Simulation summary

| formula | system | method | remark | log10 of the net rate per site in s⁻¹, ignoring competing reactions (150 °C) | log10 of the net rate per site in s⁻¹, ignoring competing reactions (250 °C) | log10 of the net rate per site in s⁻¹, ignoring competing reactions (350 °C) |
|---|---|---|---|---|---|---|
| a-Si3N4 with 4.3 NH2/nm² and 4.3 NH/nm² | reaction N-H* + Hf(NMe2)4 → N-Hf(NMe2)3* + HNMe2 (Hf(NMe2)4 = tetrakis(dimethylamido)hafnium) at a full inhibitor layer of benzotriazole (bound by benzotriazole + NH2* → C6H4N3* + NH3; 3.4 per nm²), 1.16 nm² supercell, gas pressure 10 Pa | transition-state theory on ωB97M-V//r2SCAN+rVV10 | not checked against measurements; from a constrained structure, not a true saddle; its edge-sharing tetrahedra may be unusually reactive; one patch of a glass that a learned potential made; the final products' energy is unknown; the slab has a lower form; with estimated vibrations | -42.2 | -35.4 | -30.8 |